Task: estimate the HSE06 hybrid DFT result for the neutral Sb vacancy in BaPd<sub>2</sub>SnSb (P4/nmm, no. 129) (simulation box of 30 atoms).
Answer: near-Fermi-level density of states (DOS, window half-width ≈ 0.4 eV) 0.391 states/eV per atom

Task: estimate the DFT (PBEsol) result for the neutral Pd vacancy (next to 4 Nb and 8 Pd) in NbPd<sub>6</sub>Cu (P4/mmm, no. 123) (simulation box of 32 atoms).
Answer: near-Fermi-level density of states (DOS, window half-width ≈ 0.4 eV) 0.723 states/eV per atom

Q: What does DFT (PBEsol) give for a neutral Ba interstitial in BaPdP (P-6m2, no. 187) (simulation box of 24 atoms) (remark: doubtful)?
A: The near-Fermi-level density of states (DOS, window half-width ≈ 0.4 eV) is 0.311 states/eV per atom.

Q: What does HSE06 hybrid DFT give for neutral antisite Co on the Zn sublattice (site 2 of 3) in MgCo<sub>6</sub>Zn<sub>6</sub> (Immm, no. 71) (simulation box of 26 atoms)?
A: The near-Fermi-level density of states (DOS, window half-width ≈ 0.4 eV) is 0.252 states/eV per atom, the spin polarization around the Fermi energy is 9.86 %, the total magnetic moment per cell is 22.7 μB and the maximum local spin moment is 2.046 μB.

Task: estimate the HSE06 hybrid DFT result for Pt incorporated on the Ir sublattice in YIrSn (Pnma, no. 62) (1 out of 8).
Answer: near-Fermi-level density of states (DOS, window half-width ≈ 0.4 eV) 0.429 states/eV per atom

Q: What does HSE06 hybrid DFT give for Pd incorporated on the Si sublattice in AlB2-type YSi<sub>2</sub> (1 out of 16)?
A: The near-Fermi-level density of states (DOS, window half-width ≈ 0.4 eV) is 0.370 states/eV per atom.

Q: What does r2SCAN+SOC give for BaSr<sub>4</sub>Ca<sub>8</sub> (C2/m, no. 12)?
A: The near-Fermi-level density of states (DOS, window half-width ≈ 0.4 eV) is 1.169 states/eV per atom.

Task: estimate the r2SCAN+rVV10 result for Pd<sub>4</sub>Ni<sub>2</sub>Ge<sub>2</sub>Si (Amm2, no. 38).
Answer: near-Fermi-level density of states (DOS, window half-width ≈ 0.4 eV) 0.263 states/eV per atom

Q: What does r2SCAN+SOC give for Zr<sub>2</sub>Cu<sub>2</sub>P<sub>3</sub> (P-1, no. 2)?
A: The near-Fermi-level density of states (DOS, window half-width ≈ 0.4 eV) is 0.342 states/eV per atom.

Task: estimate the r2SCAN meta-GGA result for Sb incorporated on the Ge sublattice in ScZnGe (P6<sub>3</sub>/mmc, no. 194) (1 out of 12).
Answer: near-Fermi-level density of states (DOS, window half-width ≈ 0.4 eV) 0.254 states/eV per atom

Q: What does DFT (PBEsol) give for orthorhombic Ti<sub>3</sub>Sn?
A: The near-Fermi-level density of states (DOS, window half-width ≈ 0.4 eV) is 1.139 states/eV per atom.

Task: estimate the BLYP result for I incorporated on the Se sublattice in Bi<sub>4</sub>SeS (P-3m1, no. 164) (1 out of 6).
Answer: near-Fermi-level density of states (DOS, window half-width ≈ 0.4 eV) 0.461 states/eV per atom

Q: What does DFT-LDA give for Zn incorporated on the Ag sublattice in Au<sub>5</sub>Ag (P-6m2, no. 187) (1 out of 4)?
A: The near-Fermi-level density of states (DOS, window half-width ≈ 0.4 eV) is 0.288 states/eV per atom.

Q: What does HSE06 hybrid DFT give for As incorporated on the Sn sublattice (site 1 of 4) in Sn<sub>2</sub>Si<sub>3</sub> (Cm, no. 8) (1 out of 12)?
A: The near-Fermi-level density of states (DOS, window half-width ≈ 0.4 eV) is 0.168 states/eV per atom.

Q: What does HSE06+D3(BJ) give for the neutral Te vacancy (site 2 of 3) in ZrTaSeTe<sub>3</sub> (P3m1, no. 156) (simulation box of 24 atoms)?
A: The near-Fermi-level density of states (DOS, window half-width ≈ 0.4 eV) is 0.480 states/eV per atom.

Task: estimate the HSE06 hybrid DFT result for P incorporated on the C sublattice (site 1 of 3) in Nb<sub>6</sub>C<sub>3</sub>N (R3, no. 146) (1 out of 12).
Answer: near-Fermi-level density of states (DOS, window half-width ≈ 0.4 eV) 0.345 states/eV per atom

Task: estimate the DFT-LDA result for V5BGe3 (P63/mcm).
Answer: near-Fermi-level density of states (DOS, window half-width ≈ 0.4 eV) 0.760 states/eV per atom

Task: estimate the r2SCAN meta-GGA result for the neutral C vacancy (next to 1 Cr, 1 Ta and 4 Zr) in CrZr<sub>2</sub>TaC<sub>4</sub> (Cmmm, no. 65) (simulation box of 32 atoms).
Answer: near-Fermi-level density of states (DOS, window half-width ≈ 0.4 eV) 0.233 states/eV per atom, spin polarization around the Fermi energy 20.19 %, total magnetic moment per cell 9.729 μB and maximum local spin moment 2.457 μB

Task: estimate the DFT (PBEsol) result for the neutral Pd vacancy in BaPdBiSb (P2<sub>1</sub>/m, no. 11) (simulation box of 32 atoms).
Answer: near-Fermi-level density of states (DOS, window half-width ≈ 0.4 eV) 0.431 states/eV per atom

Q: What does optB88-vdW give for Ta incorporated on the Hf sublattice in HfTe<sub>2</sub> (P-3m1, no. 164) (doped with 25% tantalum and biaxially strained by -2.4% in the (0001) plane)?
A: The near-Fermi-level density of states (DOS, window half-width ≈ 0.4 eV) is 0.391 states/eV per atom.

Task: estimate the rev-vdW-DF2 result for a neutral P vacancy (next to 3 Cu) in Ca2AuCuP2 (P-6m2) (24-atom cell).
Answer: near-Fermi-level density of states (DOS, window half-width ≈ 0.4 eV) 0.329 states/eV per atom

Task: estimate the HSE06 hybrid DFT result for the neutral La vacancy (next to 5 Cl and 1 In) in La<sub>4</sub>InCl<sub>5</sub> (C2/m, no. 12) (simulation box of 30 atoms).
Answer: near-Fermi-level density of states (DOS, window half-width ≈ 0.4 eV) 0.366 states/eV per atom

Task: estimate the r2SCAN+rVV10 result for Hf2Ti4In3 (C2/m).
Answer: near-Fermi-level density of states (DOS, window half-width ≈ 0.4 eV) 0.873 states/eV per atom

Q: What does mTASK give for Mg<sub>6</sub>InGa<sub>5</sub> (C2/m, no. 12)?
A: The near-Fermi-level density of states (DOS, window half-width ≈ 0.4 eV) is 0.269 states/eV per atom.

Q: What does LAK give for Sc<sub>2</sub>ZrAlSi (P4/mmm, no. 123)?
A: The near-Fermi-level density of states (DOS, window half-width ≈ 0.4 eV) is 0.435 states/eV per atom.

Q: What does r2SCAN meta-GGA give for Ga incorporated on the vanadium sublattice in spinel Mg<sub>2</sub>VO<sub>4</sub> (1 out of 4)?
A: The near-Fermi-level density of states (DOS, window half-width ≈ 0.4 eV) is 0.208 states/eV per atom, the spin polarization around the Fermi energy is 70.10 %, the total magnetic moment per cell is 2 μB and the maximum local spin moment is 0.785 μB.

Task: estimate the r2SCAN+SOC result for LiIrBi<sub>2</sub>O<sub>6</sub> (R3, no. 146).
Answer: near-Fermi-level density of states (DOS, window half-width ≈ 0.4 eV) 0.371 states/eV per atom

Task: estimate the EV93 result for NaSr<sub>2</sub>Ta<sub>3</sub>O<sub>9</sub> (P-3m1, no. 164).
Answer: near-Fermi-level density of states (DOS, window half-width ≈ 0.4 eV) 0.198 states/eV per atom

Task: estimate the BEEF-vdW result for HfTiPd<sub>4</sub> (Cmmm, no. 65).
Answer: near-Fermi-level density of states (DOS, window half-width ≈ 0.4 eV) 0.640 states/eV per atom, ω<sub>max</sub>(Γ) of the simulation cell 206.4 1/cm and energy of mixing ΔE<sub>mix</sub> (reference states: TiPd<sub>2</sub> and HfPd<sub>2</sub>, both in space group I4/mmm) 9.797 meV atom⁻¹

Task: estimate the DFT (PBEsol) result for a neutral C vacancy (site 1 of 3) in Ti3V3C5N (P4/mmm) (48-atom cell).
Answer: near-Fermi-level density of states (DOS, window half-width ≈ 0.4 eV) 0.456 states/eV per atom, spin polarization around the Fermi energy 1.26 % and maximum local spin moment 0.085 μB

Task: estimate the DFT (PBEsol) result for I incorporated on the Te sublattice (site 1 of 2) in Sc<sub>4</sub>SbTe<sub>3</sub> (C2/m, no. 12) (1 out of 18).
Answer: near-Fermi-level density of states (DOS, window half-width ≈ 0.4 eV) 0.681 states/eV per atom

Q: What does HSE06 hybrid DFT give for Zn incorporated on the Al sublattice (13-fold site) in Ru<sub>5</sub>Al<sub>6</sub> (C2/m, no. 12) (1 out of 18)?
A: The near-Fermi-level density of states (DOS, window half-width ≈ 0.4 eV) is 0.416 states/eV per atom.